{"compound": "NbBiLi₂O₆", "space_group": "P4/m, No. 83", "system": "under 16 GPa", "method": "SevenNet-0 (machine-learned potential)", "V/N [A^3/atom]": 11.4}
{"compound": "TiPt2PdSi4", "space_group": "Pm", "method": "DFT (r2SCAN)", "V/N [A^3/atom]": 15.2}
{"compound": "InCl", "system": "ultrathin sheet", "method": "DFT (r2SCAN)", "formation energy from the elements [eV per atom]": -0.92}
{"compound": "W2S3Se", "space_group": "Pmc21", "method": "hybrid DFT (HSE06)", "theoretical energy band gap [eV]": 1.39}
{"compound": "Ga₆P₂As₃Sb", "space_group": "Cm, No. 8", "system": "[100], [010] shear strain component = +4.5%", "method": "PBE0@PBE", "remark": "doubtful: a single step from semilocal orbitals may not be sound here", "theoretical energy band gap [eV]": 1.34}
{"compound": "ordered Ga₀.₅Al₀.₅Sb", "space_group": "P3m1, No. 156", "method": "PET-OMat-S+D3(BJ) (machine-learned potential)", "lowest zone-centre optic mode frequency (negative when imaginary) [1/cm]": 40.33}
{"compound": "ordered W₀.₅Mo₀.₅SiC₂", "space_group": "P3m1, No. 156", "method": "PET-OMAD-S (machine-learned potential)", "elastic stiffness c44 [GPa]": 55.05}
{"compound": "Hf₂Ti₄C₅", "space_group": "R3̄m, No. 166", "method": "PET-OMat-S (machine-learned potential)", "elastic stiffness c44 [GPa]": 118.5}
{"compound": "Al₂Mo", "space_group": "Fm3̄m, No. 225", "method": "DFT (PBE)", "V/N [A^3/atom]": 18.8}
{"compound": "BiBr₃", "space_group": "P6₃22, No. 182", "system": "-1.5% biaxial strain parallel to (0001)", "method": "GLLB-SC", "remark": "doubtful: the result may have an error that comes from the set-up or the analysis", "average electron effective mass [m_e]": 0.64}
{"compound": "Ru3Ni5Ge2Si2", "space_group": "P3m1", "system": "-0.8% biaxial strain in the (0001) plane", "method": "MACE-MPA-0 (machine-learned potential)", "E_strain [meV per atom]": 1.952, "⟨σ∥⟩ (tension positive) [GPa]": -3.226}
{"compound": "NbZrSr₂O₆", "space_group": "P4/mmm, No. 123", "method": "DFT (PBEsol)", "V/N [A^3/atom]": 13.5}